Calculated properties

Q: What does scalar-relativistic Hartree-Fock give for an isolated pair of neutral Co and Cu atoms (lowest electronic state found, relative to the separate atoms) (remark: not checked against measurements)?
A: The interaction energy (0.25 Å apart) is 8300.2 eV, the interaction energy (0.3 Å apart) is 5373.7 eV, the interaction energy (0.35 Å apart) is 3672.7 eV, the interaction energy (0.4 Å apart) is 2528.9 eV, the interaction energy (0.45 Å apart) is 1726.2 eV and the interaction energy (0.5 Å apart) is 1203.8 eV.

Q: What does scalar-relativistic CCSD(T) give for an isolated pair of neutral Ag atoms (lowest electronic state found, relative to the separate atoms) (remark: not checked against measurements)?
A: The interaction energy (1.8 Å apart) is 5.776 eV, the interaction energy (2 Å apart) is 0.909 eV, the interaction energy (2.2 Å apart) is -1.006 eV and the interaction energy (2.4 Å apart) is -1.625 eV.

Task: estimate the scalar-relativistic CCSD(T) result for a pair of neutral C and Pt atoms in vacuum (pair energy minus the sum of the isolated-atom energies, lowest state found) (remark: not checked against measurements; lacks spin-orbit coupling, which matters here).
Answer: interaction energy (0.8 Å apart) 126.2 eV, interaction energy (0.9 Å apart) 69.68 eV, interaction energy (1 Å apart) 37.27 eV, interaction energy (1.1 Å apart) 18.22 eV, interaction energy (1.2 Å apart) 6.864 eV and interaction energy (1.3 Å apart) 0.137 eV

Task: estimate the scalar-relativistic LDA result for a pair of neutral V and Pd atoms in vacuum (pair energy minus the sum of the isolated-atom energies, lowest state found) (remark: not checked against measurements).
Answer: interaction energy (1.2 Å apart) 38.84 eV, interaction energy (1.3 Å apart) 21.84 eV, interaction energy (1.4 Å apart) 11.44 eV, interaction energy (1.5 Å apart) 5.169 eV, interaction energy (1.6 Å apart) 1.426 eV and interaction energy (1.8 Å apart) -2.129 eV

Q: What does scalar-relativistic ωB97M-V give for an isolated pair of neutral N and Ba atoms (lowest electronic state found, relative to the separate atoms) (remark: not checked against measurements)?
A: The interaction energy (0.5 Å apart) is 784.6 eV, the interaction energy (0.6 Å apart) is 448.5 eV, the interaction energy (0.7 Å apart) is 273.3 eV, the interaction energy (0.8 Å apart) is 172.3 eV, the interaction energy (0.9 Å apart) is 107.6 eV and the interaction energy (1 Å apart) is 65.42 eV.

Task: estimate the scalar-relativistic LDA result for a pair of neutral H and N atoms in vacuum (pair energy minus the sum of the isolated-atom energies, lowest state found) (remark: not checked against measurements).
Answer: interaction energy (0.25 Å apart) 139.8 eV, interaction energy (0.3 Å apart) 94.40 eV, interaction energy (0.35 Å apart) 64.34 eV, interaction energy (0.4 Å apart) 43.83 eV, interaction energy (0.45 Å apart) 29.57 eV and interaction energy (0.5 Å apart) 19.52 eV

Task: estimate the scalar-relativistic r2SCAN result for a pair of neutral As and Au atoms in vacuum (pair energy minus the sum of the isolated-atom energies, lowest state found) (remark: not checked against measurements).
Answer: interaction energy (1.4 Å apart) 30.49 eV, interaction energy (1.5 Å apart) 17.95 eV, interaction energy (1.6 Å apart) 9.920 eV, interaction energy (1.8 Å apart) 1.563 eV, interaction energy (2 Å apart) -1.614 eV and interaction energy (2.2 Å apart) -2.566 eV

Task: estimate the scalar-relativistic LDA result for a pair of neutral Cl and I atoms in vacuum (pair energy minus the sum of the isolated-atom energies, lowest state found) (remark: not checked against measurements).
Answer: interaction energy (0.6 Å apart) 950.1 eV, interaction energy (0.7 Å apart) 569.2 eV, interaction energy (0.8 Å apart) 358.9 eV, interaction energy (0.9 Å apart) 238.2 eV, interaction energy (1 Å apart) 160.5 eV and interaction energy (1.1 Å apart) 108.7 eV

Q: What does scalar-relativistic PBE0 give for an isolated pair of neutral Li and Ag atoms (lowest electronic state found, relative to the separate atoms) (remark: not checked against measurements)?
A: The interaction energy (0.35 Å apart) is 832.7 eV, the interaction energy (0.4 Å apart) is 584.1 eV, the interaction energy (0.45 Å apart) is 420.2 eV, the interaction energy (0.5 Å apart) is 309.9 eV, the interaction energy (0.6 Å apart) is 179.9 eV and the interaction energy (0.7 Å apart) is 110.3 eV.

Task: estimate the scalar-relativistic r2SCAN result for an isolated pair of neutral Sc and Os atoms (lowest electronic state found, relative to the separate atoms) (remark: not checked against measurements).
Answer: interaction energy (0.7 Å apart) 653.6 eV, interaction energy (0.8 Å apart) 375.6 eV and interaction energy (0.9 Å apart) 219.2 eV

Q: What does scalar-relativistic Hartree-Fock give for a pair of neutral B and Sb atoms in vacuum (pair energy minus the sum of the isolated-atom energies, lowest state found) (remark: not checked against measurements)?
A: The interaction energy (0.9 Å apart) is 77.28 eV, the interaction energy (1 Å apart) is 51.00 eV, the interaction energy (1.1 Å apart) is 34.14 eV, the interaction energy (1.2 Å apart) is 22.81 eV, the interaction energy (1.3 Å apart) is 14.98 eV and the interaction energy (1.4 Å apart) is 9.586 eV.

Q: What does scalar-relativistic CCSD(T) give for a pair of neutral Y and Tc atoms in vacuum (pair energy minus the sum of the isolated-atom energies, lowest state found) (remark: not checked against measurements)?
A: The interaction energy (1.6 Å apart) is 5.963 eV.

Q: What does scalar-relativistic LDA give for a pair of neutral C and Ne atoms in vacuum (pair energy minus the sum of the isolated-atom energies, lowest state found) (remark: not checked against measurements)?
A: The interaction energy (1.3 Å apart) is 2.609 eV, the interaction energy (1.4 Å apart) is 1.659 eV, the interaction energy (1.5 Å apart) is 1.018 eV, the interaction energy (1.6 Å apart) is 0.587 eV, the interaction energy (1.8 Å apart) is 0.122 eV and the interaction energy (2 Å apart) is -0.051 eV.

Task: estimate the scalar-relativistic LDA result for an isolated pair of neutral Si and Ar atoms (lowest electronic state found, relative to the separate atoms) (remark: not checked against measurements).
Answer: interaction energy (2.8 Å apart) -0.215 eV

Task: estimate the scalar-relativistic ωB97M-V result for a pair of neutral Al and Cs atoms in vacuum (pair energy minus the sum of the isolated-atom energies, lowest state found) (remark: not checked against measurements).
Answer: interaction energy (0.6 Å apart) 794.7 eV, interaction energy (0.7 Å apart) 488.1 eV, interaction energy (0.8 Å apart) 306.4 eV, interaction energy (0.9 Å apart) 201.5 eV, interaction energy (1 Å apart) 139.1 eV and interaction energy (1.1 Å apart) 99.04 eV

Q: What does scalar-relativistic LDA give for a pair of neutral Ba and La atoms in vacuum (pair energy minus the sum of the isolated-atom energies, lowest state found) (remark: not checked against measurements)?
A: The interaction energy (2.4 Å apart) is -0.084 eV, the interaction energy (2.6 Å apart) is -1.028 eV and the interaction energy (2.8 Å apart) is -1.379 eV.